Calculated properties

## TaSi in Cmcm
r²SCAN results
density: 10.75 g/cm3
E_hull (compound itself excluded from the hull): 157 meV atom⁻¹
atomization energy per atom: 6.73 eV/atom
DOS at the Fermi level: 0.34 per eV per atom

## Cr1 S3 Y1 in Pnma
a test of r2SCAN's magnetic order (no splitting calculated) results
average altermagnetic splitting ⟨ΔE⟩ from HSE06: 0.000 eV

## antifluorite Be2Si
r²SCAN results
K_0: 101 GPa

## Dy1 N2 Zr3 in R-3m
r²SCAN results
density: 7.56 g/cm3
E_hull (compound itself excluded from the hull): 123 meV atom⁻¹
DOS at the Fermi level: 0.81 per eV per atom

## Pt3S2 in R-3m
r2SCAN+rVV10 results
net magnetic moment μ: 0.0 Bohr magnetons per atom

## CuNbO4 in Pbcm
r²SCAN results
volume: 12 Å3/atom

## Co13 Ga3 in Amm2
r²SCAN results
net magnetic moment μ: 1.3 Bohr magnetons per atom

## Fe1 O2 Tl1 in P2_1
r²SCAN results
volume: 19 Å3/atom

## ErZrSbO5 in Pbcn
r2SCAN+rVV10 results
remark: 4f moments left out
net magnetic moment μ: 0.0 Bohr magnetons per atom

## TcMn2Fe in Pmmm, (111) surface
r²SCAN results
surface energy σ: 2.2 J/m^2

## TiSeF8 in P41
r2SCAN+rVV10 results
formation energy per atom: -2.7 eV/atom

## As1 Co1 Mn1 Rh1 in F-43m
r²SCAN results
net magnetic moment μ: 1.5 Bohr magnetons per atom